First-principles data

monoclinic Li2AlO(BO3) (space group P21/c, #14) by r²SCAN -> elastic constant (C46) -2.3 GPa
tetragonal Sr2Pd4InAs3 (space group P-4m2, #115) by r²SCAN -> nearest neighbours (Pd–As) 2.48 Å, nearest neighbours (Pd–In) 2.67 Å, nearest neighbours (Sr–As) 3.32 Å
triclinic Ba5In5O12 (space group P-1, #2) by r²SCAN -> mean Bader basin volume (Ba) 23.9 Å³, mean Bader basin volume (In) 15.0 Å³, mean Bader basin volume (O) 14.9 Å³
Sc2Ga8Al (space group P4/mmm) by r²SCAN -> colour CIELAB (L*) 88, colour CIELAB (a*) -1, colour CIELAB (b*) 1, colour CIELAB (C*) 1
SrBi2InO6 (space group R3) by r²SCAN -> states at the Fermi level 0.15 per eV per atom
tetragonal Ba2PtIn7 (space group P-4m2, #115) by r²SCAN -> resistivity times mean free path along worst axis 42.8 ×10⁻¹⁶ Ω m²
orthorhombic V4O9 (space group Pnma, #62) by r²SCAN+U -> mean Bader charge (V) 2.27 e, mean Bader charge (O) -1.01 e
As8Te3 (space group R-3m) by r²SCAN+rVV10 -> mean Bader charge (As) 0.04 e, mean Bader charge (Te) -0.10 e
monoclinic NaMnBrF2 (space group P21/m, #11) by r²SCAN+U -> electron mass (along b) 0.41 m_e, electron mass (at 4° from [10−1]) 0.43 m_e, electron mass (at 16° from [101]) 0.44 m_e
tetragonal NaRa4CuO4(CO3)2 (space group I-42m, #121) by r²SCAN shifted to the HSE06 gap -> refractive index at long wavelengths 1.87, electronic permittivity 3.49, refractive index at 589 nm 1.92, birefringence at long wavelengths 0.079, birefringence at 589 nm 0.118, Abbe number 20
orthorhombic K5OIBr2 (space group Immm, #71) by r²SCAN+rVV10 shifted to the HSE06 gap -> theoretical onset above band gap 0.58 eV, onset of direct absorption at 10 per μm 5.61 eV, direct absorption at 589 nm 0.00 per μm, efficiency of an ideal solar cell 0.5 μm thick by direct absorption 4.0 %
triclinic AuTiF6 (space group P-1, #2) by r²SCAN+U+rVV10 -> elastic constant (C44) 17.1 GPa, elastic constant (C55) 30.1 GPa, elastic constant (C66) 15.6 GPa, elastic constant (C14) 14.4 GPa, elastic constant (C15) -7.5 GPa, elastic constant (C16) 5.0 GPa